With r²SCAN, we obtain for Te on the Br site in Be₂YN₂Br (P6̄m2, #187) (1 out of 4) a substitution energy of 1.54 eV.
Calculations on a sheet of BVCGe (R3m) (4 layers) with PBE+D3(BJ) yield a cleavage energy of 0.70 J/m².